Zr3SiO (Cmcm) / r2SCAN meta-GGA / interband ε2 (0.5 eV) 51 / interband ε2 (0.75 eV) 46 / interband ε2 (1 eV) 35 / interband ε2 (1.25 eV) 28 / interband ε2 (1.5 eV) 22 / interband ε2 (2 eV) 20
SnGeI4 (P2/m) / HSE06 hybrid DFT / calculated band gap 2.34 eV
Ba3Ir(CN)3 (P63/m) / r2SCAN meta-GGA / field gradient Vzz (N) -3.45 ×10²¹ V/m² / field gradient's asymmetry (N) 0.86 / quadrupole coupling size (N) 1.70 MHz / highest NQR line (N) 1.64 MHz
BaLaBiCuO5 (P4mm) / r²SCAN+U / nearest neighbours (Cu–O) 2.01 Å / nearest neighbours (Bi–O) 2.26 Å / nearest neighbours (La–O) 2.48 Å / nearest neighbours (Ba–O) 2.83 Å
zinc telluride (P42/mnm) / r²SCAN+rVV10 / nearest neighbours (Zn–Te) 2.61 Å
Ba2TaS4 (I4/mmm) / r²SCAN+rVV10 / volume 25.7 Å³ per atom
Ag5IO6 (R-3c) / r²SCAN with spin–orbit coupling / valence spin splitting 0.00 meV / valence spin splitting coefficient α 0.00 eV Å / conduction spin splitting 0.00 meV / conduction spin splitting coefficient α 0.00 eV Å
defect chalcopyrite zinc thiogallate (I-4) / HSE06 hybrid DFT / calculated band gap 3.55 eV